{"compound": "Cs2NaAlCl6", "space_group": "Fm-3m, #225", "method": "HSE06", "calculated E_gap [eV]": 5.58}
{"compound": "Ni8PtSi4B2", "space_group": "I-42m, #121", "method": "r2SCAN", "imaginary part of the dielectric constant due to interband transitions at 0.5 eV": 53, "imaginary part of the dielectric constant due to interband transitions at 0.75 eV": 27, "imaginary part of the dielectric constant due to interband transitions at 1 eV": 28, "imaginary part of the dielectric constant due to interband transitions at 1.25 eV": 30, "imaginary part of the dielectric constant due to interband transitions at 1.5 eV": 25, "imaginary part of the dielectric constant due to interband transitions at 2 eV": 22}
{"compound": "PbMnPuO6", "space_group": "P-31c, #163", "method": "HSE06", "calculated E_gap [eV]": 1.93}
{"compound": "Ba3Mg2Al7", "space_group": "R-3m, #166", "method": "r2SCAN", "imaginary part of the dielectric constant due to interband transitions at 0.5 eV": 58, "imaginary part of the dielectric constant due to interband transitions at 0.75 eV": 51, "imaginary part of the dielectric constant due to interband transitions at 1 eV": 39, "imaginary part of the dielectric constant due to interband transitions at 1.25 eV": 37, "imaginary part of the dielectric constant due to interband transitions at 1.5 eV": 30, "imaginary part of the dielectric constant due to interband transitions at 2 eV": 24}